Computed values

According to ωB97X-D3(BJ), the metathesis reaction Hf(CH₃O)₄ + BH₃ → HfH(CH₃O)₃ + BH₂OCH₃ in the gas phase has a r_Hf–H (new bond in product 1) of 1.87 Å, a BO_Mayer(Hf–H) of the new bond in product 1 of 0.95, a q_Hirshfeld(Hf) in product 1 of 0.79 e, a B-O distance (new bond, second product) of 1.34 Å, a second-product Mayer bond order for the newly created B–O bond of 1.38 and a Hirshfeld charge of the boron atom in the second product of 0.19 e.

At the ωB97X-D3(BJ) level, gaseous HfHF3 (name: trifluorohydridohafnium) shows a distance between Hf and H of 1.843 Å, a distance between the central Hf atom and a coordinating F atom of 1.900 Å, a θ(F–Hf–F) of 112 ° and an angle F-Hf-H of 107 °.

At the ωB97X-D3(BJ) level, gaseous HfH3 (name: hafnium trihydride) shows a distance between the central Hf atom and a coordinating H atom of 1.874 Å and a θ(H–Hf–H) of 119 °.

According to PBE0-D3(BJ), gaseous HfH2 has a r(Hf-H) between the central atom and the ligand of 1.829 Å, a q(Hf) of the central atom, IAO of 0.69 e and a QTAIM atomic charge q(Hf) at the central atom of 1.15 e.